Calculations on CHCHCHCHCH/δ-Ni2Si(100) (Ni-terminated, axes b < a < c) with rev-vdW-DF2 (remark: this method missed its lab check) yield a formation energy with CH4(g) and H2(g) as reference states of 5.35 eV.

Calculations on an O atom (bonded to 2 Ga and 1 Zn; 3.65 Å from the defect) at an O vacancy (charge 0; the missing O was bonded to 1 In and 2 Zn; nearest metals Zn at 1.9 Å, In at 1.9 Å, Zn at 2.3 Å, Ga at 2.8 Å and Ga at 3.0 Å) in InGaZnO4 (amorphous) with HSE06 on r2SCAN geometries (remark: such values missed their lab check; a learned potential made the glass) yield a ¹⁷O quadrupole coupling constant (C_Q) of 6.33 MHz.

Calculations on the reaction O-[C4H12NSi]* + HfCl4 → O-HfCl3* + [C4H12NSi]Cl at a full inhibitor layer of bis(dimethylamino)dimethylsilane (bound by SiMe2(NMe2)2 + H* → SiC4H12N* + C2H7N; 2.0 per nm²), less one molecule per cell, on β-Si3N4(0001) with 6.0 OH and 6.0 NH per nm² (1.50 nm² cell, gas at 10 Pa) with transition-state theory on rev-vdW-DF2//r2SCAN+rVV10 (remark: not checked against measurements; the slab has a lower form; with estimated vibrations) yield a log10(k/s⁻¹) from the adsorbed state at 250 °C of -21.6.

Calculations on vanadium on the B site in BN (#216) (ground-state configuration in each charge state) with HSE (remark: not checked against measurements) yield a relaxation volume at charge -1, Fermi level at the top of the valence band of 12.2 Å^3, a relaxation volume in charge state -1 with the Fermi level at the conduction band minimum of 11.7 Å^3, a gradient of formation energy against tensile biaxial strain, (001) plane, charge -1, p-type limit (E_F at VBM) of -480 meV/%, a rate of change of the formation energy with uniaxial-stress tensile strain along [110], q = -1, Fermi energy at the valence band edge, lowest value over orientations of -261 meV/% and a maximum strain derivative of the defect formation energy over orientations, uniaxial tension along [110], charge state -1, Fermi level at the VBM of -223 meV/%.